First-principles data

GaP (F-43m) with Sn on 6.25% of the Ga sites (1.5×10²¹ cm⁻³), periodic array of neutral dopants, at the undoped r2SCAN lattice, no spin-orbit coupling; LAK on r2SCAN geometries (remark: not checked against measurements); height of the L valley above the bottom of the conduction band in the pure host: 0.234 eV; Δ(EL − Ec) of the L conduction valley on doping: 0.006 eV; energy of the Γ valley above the CBM (undoped): 0.657 eV; Gamma-valley energy shift with respect to the CB edge due to doping: -0.014 eV
SiGe (space group F-43m) doped with 7.3×10²⁰ cm⁻³ Mg occupying 3.12% of the Si sublattice, ordered alloy, periodic array of neutral dopants, at the undoped r2SCAN lattice, no spin-orbit coupling; HSE06 on r2SCAN geometries (remark: not checked against measurements; its carriers are neither clearly free nor bound); height of the L valley above the bottom of the conduction band in the pure host: 0.427 eV; Δ(EL − Ec) of the L conduction valley on doping: 0.021 eV
GaSb (space group F-43m) doped with 5.5×10²⁰ cm⁻³ Mg occupying 3.12% of the Ga sublattice, periodic array of neutral dopants, at the undoped r2SCAN+rVV10 lattice, no spin-orbit coupling; DFT-r2SCAN (remark: not checked against measurements); height of the L valley above the bottom of the conduction band in the pure host: 0.194 eV; Δ(EL − Ec) of the L conduction valley on doping: -0.022 eV; energy of the Δ valley (0.81 of the way from Γ to X) above the conduction band minimum in the undoped host: 0.557 eV; change from undoped to doped in the band-edge-referenced energy of the conduction valley 0.81 of the way from the zone centre to X: -0.030 eV
GaSb (F-43m) with N on 3.12% of the Sb sites (5.5×10²⁰ cm⁻³), periodic array of neutral dopants, at the undoped r2SCAN+rVV10 lattice, no spin-orbit coupling; TASK on r2SCAN geometries (remark: not checked against measurements); height of the L valley above the bottom of the conduction band in the pure host: 0.225 eV; energy of the Δ valley (0.81 of the way from Γ to X) above the conduction band minimum in the undoped host: 0.684 eV
crystalline AlSb (F-43m) containing 6.25 C_Sb impurities per hundred Sb sites (1.1×10²¹ cm⁻³), periodic array of neutral dopants, at the undoped r2SCAN+rVV10 lattice, no spin-orbit coupling; HSE06 on r2SCAN geometries (remark: not checked against measurements); height of the L valley above the bottom of the conduction band in the pure host: 0.191 eV; energy of the Γ valley above the CBM (undoped): 0.524 eV
GaSb (space group F-43m) doped with 2.7×10²⁰ cm⁻³ Ge occupying 1.56% of the Ga sublattice, periodic array of neutral dopants, at the undoped r2SCAN+rVV10 lattice, no spin-orbit coupling; TASK on r2SCAN geometries (remark: not checked against measurements); height of the L valley above the bottom of the conduction band in the pure host: 0.217 eV; energy of the Δ valley (0.81 of the way from Γ to X) above the conduction band minimum in the undoped host: 0.670 eV
GaSb (F-43m) with Zn on 1.56% of the Ga sites (2.7×10²⁰ cm⁻³), periodic array of neutral dopants, at the undoped r2SCAN+rVV10 lattice, no spin-orbit coupling; DFT-r2SCAN (remark: not checked against measurements); height of the L valley above the bottom of the conduction band in the pure host: 0.194 eV; Δ(EL − Ec) of the L conduction valley on doping: -0.006 eV; energy of the Δ valley (0.81 of the way from Γ to X) above the conduction band minimum in the undoped host: 0.558 eV; change from undoped to doped in the band-edge-referenced energy of the conduction valley 0.81 of the way from the zone centre to X: -0.008 eV
crystalline SiGe (F-43m) containing 6.25 S_Ge impurities per hundred Ge sites (1.5×10²¹ cm⁻³), ordered alloy, periodic array of neutral dopants, at the undoped r2SCAN lattice, no spin-orbit coupling; TASK on r2SCAN geometries (remark: not checked against measurements; its carriers are neither clearly free nor bound); height of the L valley above the bottom of the conduction band in the pure host: 0.541 eV